DFT results

pre-reaction complex of the gas-phase protolysis Ti(CH3)Cl3 + (CH3)3CNH2 → Ti((CH3)3CNH)(CH3)Cl2 + HCl, singlet spin state by ωB97X-D3(BJ) → scissile Ti–Cl bond distance 2.28 Å, Mayer bond index of the Ti-Cl bond that the reaction cleaves 1.01, scissile H–N bond distance 1.02 Å, Mayer bond index of the H-N bond that the reaction cleaves 0.94, r_Ti–N (bond formed during the reaction) 2.22 Å, Mayer bond order (MBO) of the Ti–N bond created during the reaction 0.48
germanium (100) surface (2×1) whose dimers each carry one hydrogen atom and one OH group, with all the groups on the same side of the row, C atom (in C2H6In; bonded to 3 H and In; one of 2 alike) of the adsorbed product of the step O-H* + InMe3 → O-InMe2* + CH4, areal coverage of 0.78 per square nanometer by HSE06 ΔSCF on r2SCAN+rVV10 geometries (remark: its lab check passed, but had no case like this; the product may have lower forms) → E_B(C 1s) (adsorbate-free surface E_vac = 0, calibrated to one experimental line) 288.44 eV
diffusion of F along the Rh(111)–β-Si3N4(0001) coincidence boundary, near-coincidence 25:3 cell, rotated through 30°, Si3N4 layer under 2% and 2% in-plane strain by RPBE (remark: the same calculation in r2SCAN missed its lab check; an idealized interface) → energy penalty for substitutional occupancy by F relative to its most stable state there 0.08 eV, energy of substitutional F paired with an Rh-site vacancy, relative to the lowest-energy F state there 0.00 eV
a Si dangling bond (backed by two Si and one O) near the interface of La-doped HfO2/SiO2 on Si(001), 0.4 Å into the Si from interface 4, the lower (001) face of Si against SiO2, total charge 0, reaction: Si• + H2 → Si-H + H by LC-ωPBE (remark: one path at one site in one model; the same calculation in HSE06 missed its lab check) → ΔE(∞), reactants and products each at infinite separation 0.77 eV
RhCl3* + H* → RhCl2* + HCl* on Al/Rh-terminated RhAl(110) with 11.9 H/nm² precoverage, supercell area of 1.01 nm² by RPBE//rev-vdW-DF2 (remark: it may split as it lands; the layer rearranges into a higher form than its reference, and a lower one may exist) → energy barrier measured from the isolated adsorbed reactants 1.54 eV
Al substituting for Si at the coincidence interface of tetragonal WSi2(110) with Si-terminated 3C-SiC(111), one solute atom per 0.71 nm², matched at 4:9 surface cells, rotated by 0.2°, SiC strained by -1.7% and -2.5% by r2SCAN meta-GGA (remark: this method missed its lab check; an idealized interface, with no sites tried inside the SiC) → ΔW_sep per solute atom (Rice-Wang), solute on the WSi2 fracture surface, negative for embrittlement -0.21 eV, change in interfacial work of separation ΔW_sep per area, solute on the WSi2 side after fracture -0.05 J m-2
amorphous In-Ga-Zn oxide (In:Ga:Zn = 3:2:1), In atom (bonded to 5 O; to 6 O without the defect; 2.07 Å from the defect) at an O vacancy (charge 0; the missing O was bonded to 4 In; nearest metals In at 1.7 Å, In at 2.1 Å, In at 2.1 Å, In at 2.3 Å and Ga at 3.3 Å) by LAK on r2SCAN geometries (remark: such values missed their lab check, which had only other elements; a learned potential made the glass) → ¹¹⁵In C_Q 233 MHz
Hf(CH3)2* → Hf(CH2)(CH3)* + H* on Si-terminated HfSi(210) (b < c < a) by RPBE//rev-vdW-DF2 → energy barrier for the surface reaction from the adsorbed initial state 1.12 eV